Calculated properties

Within PET-OMat-S (machine-learned potential), a neutral Ir vacancy in Ir2CoAl3 in P4/mmm (24-atom cell, from the pure elements) is found to have an E_f of 1.95 eV.